Calculations on Ga₂AlAsSb₂ (P3m1) (+0.75% uniaxial strain along [0001]) with GGA-PBEsol yield an average volume per atom of 26.9 Å3/atom.
With r2SCAN+rVV10, we obtain for the tantalum tungsten germanide Ta₂WGe₆ (C222) a calculated Eg of 0.00 eV.